Br3Cl3GeKSc (P1, no. 1) by DFT (PBEsol) -> lowest zone-centre optic mode frequency (negative when imaginary) 25.45 cm-1, average high-frequency dielectric constant 3.691, polarization-averaged long-wavelength refractive index 1.921
AlSc4Zr (P4/mmm, no. 123) by r2SCAN meta-GGA -> phonon-limited in-plane resistivity ρab at 300 K 77.10 μΩ·cm, c-axis resistivity due to electron-phonon scattering at 300 K 134.4 μΩ·cm, λe-ph 0.565, electron mean free path at 300 K 2.037 nm
Cs2La2SSe3 (P3m1), +1.5% biaxial strain in the (0001) plane, other dimensions held by r2SCAN meta-GGA -> elastic strain energy 4.145 meV/atom, direction-averaged in-plane stress σip (positive for tension) 1.213 GPa
AlGa2Mn3 (Cmmm, no. 65), [010], [001] shear strain component = +4.5% by PET-OMat-S (machine-learned potential) -> elastic strain energy 7.912 meV/atom, shear stress τ 4.294 GPa